Within B3LYP-D4/C-PCM, the first transition state in the aqueous cleavage of the Al-As bond of AlCl2(H2O)-AsH2 (a cluster model of AlAs) by acid hydrolysis with H3O⁺ (3 further explicit waters, etchant at 1 mol/L, hydrolysis; at this point: H transfer) is found to have an Al–As distance to the leaving group of 2.453 Å and a magnitude of the imaginary wavenumber of 1082 cm^-1.